Calculated properties

At the PBE level, MgPb4SnSe2S4 [Pm, monoclinic] shows a heat of formation of -0.63 eV atom⁻¹.

At the r2SCAN level, BaGa5 [P6/mmm, hexagonal] shows a mass per unit volume of 6.022 g/cm^3, an average nearest-neighbor distance of 2.839 angstrom, a lattice parameter a of 4.564 angstrom, a c of 7.429 angstrom and a mean bond length at the Ga site for 4-fold coordination of 2.730 angstrom.

At the PBEsol level, neutral V_Al (site 3 of 3) in Al6P5N [P31m, trigonal] (36-atom supercell, elemental reference states) shows an energy of formation of 4.37 eV.

At the MACE-MPA-0+D3(BJ) (machine-learned potential) level, GaAlAsP [Pm] shows a cell volume per atom of 21.5 Å^3/atom.

According to PBEsol, the (11-20) surface of MgZn2S3 [R3m] (3.8 Å film) has a surface formation energy of 0.44 J/m².

According to MACE-MPA-0+D3(BJ) (machine-learned potential), K3Na3Sb2O8 [P2] has a polycrystalline shear modulus in the Voigt-Reuss-Hill approximation of 20.28 GPa, a modulus of elasticity (Hill average) of 54.64 GPa, a maximum phonon frequency at Γ (simulation cell) of 647.6 cm-1, an enthalpy of mixing ΔH_mix from the P2/c end members K3SbO4 and Na3SbO4 of 48.35 meV atom⁻¹, a ν_VRH of 0.347 and a polycrystalline longitudinal sound velocity of 4.710 km/s.

According to PBE, Sc2InN3 [I4/mmm, tetragonal] has a cell volume per atom of 12.0 Å^3/atom.

At the PBEsol level, Re3MoO12 [P4/mmm, tetragonal] shows a D(E) averaged from about 0.4 eV below to about 0.4 eV above EF of 0.202 states/eV per atom.